DFT results

| Crystal | Symmetry | System | Method | Remark | Result |
|---|---|---|---|---|---|
| triclinic CuZn3InS5 | P1 | point defect Cu_{Zn}, Wyckoff position 1a (0.99, 0.4, 0.79) | r2SCAN with HSE06 band edges | further charges may be stable | (0/-1) thermodynamic transition level above the valence band edge 0.59 eV; (0/-1) thermodynamic transition level below the conduction band edge 1.59 eV |
| orthorhombic CaY2O4 | Cmcm | point defect O_{i}, growth conditions giving the lowest defect formation energy | r2SCAN with HSE06 band edges | - | formation energy ΔEf with the Fermi level at the center of the bandgap 2.00 eV |
| orthorhombic LaNi2Al5 | Immm | (011) face, a half layer of La termination above Al | DFT-r2SCAN | - | surface energy 1.68 J/m^2 |
| monoclinic Cr2USe6 | C2/m | - | r2SCAN+rVV10 | - | net moment μ_net of the free-standing layer 6 μB per formula unit; layer thickness z_max − z_min from atomic coordinates 3.25 angstrom; interlayer d-spacing of the bulk 6.00 angstrom; distance of closest approach between atoms of different layers 3.68 angstrom |
| CaCdSn | P-62m | (10-10) surface, ending in half a plane of Cd over Sn and, on the other side, ending in half a plane of Cd over CaCdSn | DFT-r2SCAN | - | mean surface excess energy per unit area 0.89 J/m^2; average tensile surface stress (τ11 + τ22)/2 0.5 N/m |
| double perovskite Ca3TeO6 | - | point defect N_{O}, Wyckoff 4e, x = 0.17, y = 0.18, z = 0.45 | DFT-HSE06 | - | (+1/0) thermodynamic transition level above the valence band edge 1.39 eV; (+1/0) thermodynamic transition level below the conduction band edge 4.07 eV; (0/-1) thermodynamic transition level above the valence band edge 2.50 eV; (0/-1) thermodynamic transition level below the conduction band edge 2.95 eV |
| monoclinic ZrO2 | - | point defect Cl_{i} | r2SCAN with HSE06 band edges | further charges may be stable | N_unpaired (q = +3) 0.00; N_unpaired (q = +1) 0.00; N_unpaired (q = 0) 1; N_unpaired (q = -1) 0.00 |
| trigonal BaCaZn2Ge2 | P-3m1 | (10-11) face, a half layer of Ca termination above Zn | DFT-r2SCAN | - | direction-averaged surface stress (tensile positive) 1.1 N/m |
| tetragonal AgHg2GaS4 | I-42m | point defect N_{S}, growth conditions giving the lowest defect formation energy | r2SCAN with HSE06 band edges | - | defect formation energy at the valence band maximum (q = +3) 3.19 eV; defect formation energy at the valence band maximum (q = +2) 3.26 eV; defect formation energy at the valence band maximum (q = 0) 3.78 eV; defect formation energy at the valence band maximum (q = -1) 4.28 eV |
| Ta12O29 | C2/m | (001) surface, ending in 2 O over O, 2 O and 3 Ta | DFT-r2SCAN | - | E_vac − EF 2.46 eV |
| monoclinic Cu2HgSiTe2Se2 | C2 | (001) face, a half layer of Hg termination above Te, from the bulk band edges | DFT-HSE06 | - | IP 5.00 eV |
| Pt0.743Po0.257S2 | P-3m1 | random substitutional alloy | DFT-HSE06 | - | calculated band gap 1.33 eV |
| zinc-blende GaAs | F-43m | C on As's site, in the growth that favours it most | r2SCAN with HSE06 band edges | - | defect formation energy at the valence band maximum (q = 0) 2.13 eV; defect formation energy at the valence band maximum (q = -1) 2.16 eV |
| pyrochlore-type Sc2Si2O7 | - | point defect Mg_{Sc} | DD-RSH-CAM | further charges may be stable | (0/-1) thermodynamic transition level above the valence band edge 1.45 eV; (0/-1) thermodynamic transition level below the conduction band edge 5.80 eV |
| monoclinic AgPO3 | P21/c | (001) face, Ag termination above O, from the bulk band edges | DFT-r2SCAN | - | electron affinity (EA) 4.52 eV |
| monoclinic Sr3Ga2P4 | C2/c | (110) face, Sr termination above P, from the bulk band edges | DFT-HSE06 | - | IP 3.29 eV |